DFT results

Formula; Symmetry; Case; Functional; Result
Pd4Ti; No. 87; -; MACE-MPA-0 (machine-learned potential); "G_Hill 52.76 GPa; Young's modulus E in the Hill approximation 142.8 GPa; c11 211.9 GPa; c12 112.8 GPa; c13 152.9 GPa; c33 203.3 GPa"
Cd2ZnMgS3Se; No. 8; -; HSE06; theoretical band gap 2.6 eV
Pb2Sb2O4BrCl; No. 38; -; AM05; effective mass of electrons 0.32 m_0
SnGdN; No. 129; at 0.5 GPa; HSEsol; "electronic density of states near the Fermi level (within about 0.2 eV) 0.365 states/eV per atom; spin polarisation of the electronic states near the Fermi level 34.94 %; maximum local spin moment 6.917 Bohr magnetons"